Simulation summary

| Compound | Space group | System | Functional | Shortest C–P bond length, q = +1 [Å] | off-centre displacement of the C atom at charge +1 [Å] | Shortest C–P bond length, q = 0 [Å] | off-centre displacement of the C atom at charge 0 [Å] | Shortest C–P bond length, q = -1 [Å] | off-centre displacement of the C atom at charge -1 [Å] |
|---|---|---|---|---|---|---|---|---|---|
| ordered Ga0.25Al0.75P | P-43m | substitutional C on the Ga site (CGa), alloy with ordered site occupancies | DFT (r2SCAN) | 1.97 | 0.02 | 2.03 | 0.01 | 1.84 | 0.86 |